1. orthorhombic perovskite EuNbO3, (101) face, outermost layer O, subsurface Nb2O2: r2SCAN workfunction 1.90 eV
2. AlNb4Te4Se4 [F-43m], (111) face, outermost layer Nb, subsurface 3 Se, from the bulk band edges: r2SCAN+rVV10 E_vac − E_CBM 3.70 eV